formula & space group & case & method & remark & result \\
\hline
Ta₂NbWC₂ & P3m1 & - & r²SCAN & - & DOS near E_F (about ±0.4 eV) 0.325 states/eV per atom \\
(100)-oriented YPt₂Cu₂ surface & I4/mmm & 5.6 Å slab & MACE-MPA-0 (machine-learned potential) & - & surface energy γ 1.42 J m⁻² \\
Mn₃FeP₂ & Pm & Cu-on-Fe substitution, 1 of 4 replaced & r²SCAN & doubtful & DOS near E_F (about ±0.4 eV) 0.549 states/eV per atom; spin polarisation in the vicinity of the Fermi level 1.41 %; total spin magnetic moment of the cell 3.942 Bohr magnetons; maximum site-projected spin moment 3.659 Bohr magnetons \\
Zr3Pd4Sb4 & P1 & - & HSE06 & - & DOS near E_F (about ±0.4 eV) 0.207 states/eV per atom \\
RhPtGe & F-43m & - & rev-vdW-DF2 & - & DOS near E_F (about ±0.4 eV) 0.357 states/eV per atom \\
In2Si2O7 & C2/m & W substituting for Si, 16.7% W & r²SCAN & - & total spin magnetic moment of the cell 1.926 Bohr magnetons; maximum site-projected spin moment 0.795 Bohr magnetons \\
Nb3WCN3 & P3m1 & (11-20) surface, 4.4 Å film & HSE12s & doubtful: it includes the strain energy of another functional's geometry & surface energy γ 3.57 J m⁻² \\
BaCu2O2 & I41/amd & B substituting for Cu, 1 in 12 & r²SCAN & - & average bond length at the dopant site (2 nearest neighbors) 1.385 Å; atomic volume change ΔΩ/Ω_0 -1.234 % \\